DFT results

Compound & Space group & System & Method & Remark & Isotropic hyperfine parameter a(⁶⁹Ga) [MHz] & Dipolar hyperfine coupling T(⁶⁹Ga) (A∥ = A$_{iso}$ + 2T) [MHz] \\
\hline
hexagonal GaN & - & F$_{\mathrm{i}}$–Mn$_{\mathrm{Ga}}$ center, charge 0, spin 3/2, about Cs symmetry, nucleus: Ga with 4 N at 1.93 to 1.94 Å, 3.26 Å from the atom with the most spin, mean of 2 alike & DD-PBE0 on HSE06 geometries & the isotropic part lacks core polarization & 25.0 & 1.63 \\
zinc-blende GaP & - & Vac$_{\mathrm{P}}$–Si$_{\mathrm{Ga}}$ center, charge +1, spin 1/2, about Cs symmetry, nucleus: Ga with 4 P at 2.35 to 2.39 Å, 3.9 Å from the atom with the most spin & r2SCAN on HSE06 geometries & this charge is never the stable one; the isotropic part lacks core polarization; in a test radical the isotropic part was over 25% off the all-electron value & 68.1 & 6.42 \\
beta-Ga$_{2}$O$_{3}$ & - & Vac$_{\mathrm{O}}$–S$_{\mathrm{O}}$ center, charge +1, spin 1/2, on the O site with 3 Ga at a mean 1.91 Å and the O site with 3 Ga at a mean 1.91 Å, about C1 symmetry, nucleus: Ga with 5 O at 1.90 to 2.02 Å, 3.54 Å from the atom with the most spin & DD-PBE0 on HSE06 geometries & this charge is never the stable one; the isotropic part lacks core polarization & 98.6 & 6.53 \\
cubic GaAs & - & Pt$_{\mathrm{Ga}}$ center, charge +1, spin 1, about Cs symmetry, nucleus: Ga with 4 As at 2.44 to 2.47 Å, 4.04 Å from the atom with the most spin, mean of 3 alike & HSE & the ground state is unsure; sensitive to the k-mesh; rough, as it's sensitive to the k-mesh; the isotropic part lacks core polarization & 34.2 & 3.58 \\
zinc-blende InP & F-43m & Ga$_{\mathrm{P}}$ center, charge +3, spin 1/2, about Cs symmetry, nucleus: Ga with 1 P at 2.67 Å and 3 In at 2.78 to 3.02 Å, part of the defect and with the most spin & HSE & this charge is never the stable one; the isotropic part lacks core polarization & -277 & 85.4 \\
4H-SiC & P63mc & B on C's site next to Ga on Si's site, 4H polytype, charge -1, spin 1/2, on the hexagonal site of Si and the quasi-cubic site of C, about Cs symmetry, nucleus: Ga with 3 C at 1.98 Å and 1 B at 2.12 Å, part of the defect, 2.12 Å from the atom with the most spin & HSE & the isotropic part lacks core polarization & 84.9 & 77.7 \\
α-Al$_{2}$O$_{3}$ & - & Ga$_{\mathrm{Al}}$–C$_{\mathrm{Al}}$ center, charge +2, spin 1/2, about C1 symmetry, nucleus: Ga with 5 O at 1.81 to 2.12 Å, part of the defect, 4.26 Å from the atom with the most spin & DD-PBE0 on HSE06 geometries & the isotropic part lacks core polarization & -1.13 & 0.29 \\